{"compound": "NbW2Mn4B4", "space_group": "I4/mmm", "method": "r2SCAN meta-GGA", "maximum atomic magnetic moment μ_max [Bohr magnetons]": 1.91, "magnetisation μ0M [T]": 0.77, "abs(P(EF)) [%]": 31, "E(lowest non-FM order) − E(FM) [meV per magnetic atom]": 8}
{"compound": "Li6MnV2O6", "space_group": "P-3m1", "method": "r²SCAN+U", "density [g cm⁻³]": 3.67, "formation energy with respect to competing phases [meV atom⁻¹]": 91}
{"compound": "BiInNbTe5", "space_group": "P21/m", "method": "r²SCAN+rVV10", "enthalpy of formation [eV/atom]": -0.38}
{"compound": "NbCo₂Te₆", "space_group": "C2/m, no. 12", "method": "r2SCAN meta-GGA", "net magnetic moment μ [μB/atom]": 0.00}
{"compound": "IrNi₁₁", "space_group": "P3̄m1, no. 164", "method": "r²SCAN+Gutzwiller", "DFT+Gutzwiller mass renormalization": 1.20}
{"compound": "AgHf₂O₆B", "space_group": "Pbca, no. 61", "method": "r2SCAN meta-GGA", "density [g cm⁻³]": 8.36, "formation energy with respect to competing phases [meV atom⁻¹]": 48, "cohesive energy [eV/atom]": 6.79}
{"compound": "Tb2Er2Fe2NiCuC4", "space_group": "P-4m2", "method": "r2SCAN meta-GGA", "energy of the lowest non-altermagnetic order relative to the lowest altermagnetic order [meV per magnetic atom]": -54.7}
{"compound": "Os₂SrO₆", "space_group": "P3̄1m, no. 162", "method": "UppASD on a fit to orders in HSE06", "Néel point adopted for the spin-dynamics calculation [K]": 466, "frequency at the top of the magnon spectrum at 300 K [THz]": 27.9, "highest-energy magnon linewidth at 300 K [THz]": 3.1}
{"compound": "Cu₃SrBa₂O₇(010) slab", "space_group": "Pmmm, no. 47", "method": "r2SCAN meta-GGA", "surface energy [J/m2]": 0.92}
{"compound": "RuFe₂Ge₇(101) slab", "space_group": "I4/mmm, no. 139", "method": "r2SCAN meta-GGA", "surface energy [J/m2]": 1.13}
{"compound": "Mn₈CaO₁₆", "space_group": "Pc, no. 7", "method": "r²SCAN+U", "remark": "the magnetic order is undecided", "net magnetic moment μ [μB/atom]": 0.00}
{"compound": "InGe₂As", "space_group": "I4̄2d, no. 122", "method": "r²SCAN+rVV10", "net magnetic moment μ [μB/atom]": 0.00}
{"compound": "AlOsFe₂", "space_group": "Imma, no. 74", "system": "double counting: fixed, kelvin: 600", "method": "r²SCAN+DMFT at 600 K with a fixed double counting, paramagnetic", "DMFT gap in the paramagnetic phase [eV]": 0.0}
{"compound": "RbSr2AsI2", "space_group": "P-3m1", "method": "r2SCAN meta-GGA", "calculated energy gap [eV]": 2.00}
{"compound": "CuNi₅SbSe₂(001) slab", "space_group": "I4̄m2, no. 119", "system": "without spin polarization", "method": "r2SCAN meta-GGA", "electron work function [eV]": 4.17}
{"compound": "cubic Laves phase Co₂Y", "space_group": "Fd3̄m, no. 227", "method": "r2SCAN meta-GGA", "enthalpy of formation [eV/atom]": -0.08}
{"compound": "AlInMnSe₄", "space_group": "I4̄, no. 82", "method": "r²SCAN+rVV10", "net magnetic moment μ [μB/atom]": 0.00}
{"compound": "CdMgSi", "space_group": "Pm, no. 6", "method": "r2SCAN meta-GGA", "net magnetic moment μ [μB/atom]": 0.00}
{"compound": "Mg3MoN4", "space_group": "Pmn21", "method": "r2SCAN meta-GGA", "enthalpy of formation [eV/atom]": -1.00}
{"compound": "NbLa₂O₅", "space_group": "P2₁/c, no. 14", "method": "r2SCAN meta-GGA", "density [g cm⁻³]": 6.85, "formation energy with respect to competing phases [meV atom⁻¹]": 61, "cohesive energy [eV/atom]": 6.97}
{"compound": "Al₈Mn₅", "space_group": "I4̄3m, no. 217", "method": "r2SCAN meta-GGA", "K0 [GPa]": 105}
{"compound": "TiNiTe₂", "space_group": "P3m1, no. 156", "method": "r²SCAN+rVV10", "enthalpy of formation [eV/atom]": -0.74}
{"compound": "calcium scandate(131) slab", "space_group": "Cmcm, no. 63", "method": "r2SCAN meta-GGA", "surface energy [J/m2]": 1.28}
{"compound": "Rh₅NiLi₂B₂", "space_group": "P4/mbm, no. 127", "method": "r2SCAN meta-GGA", "K0 [GPa]": 186}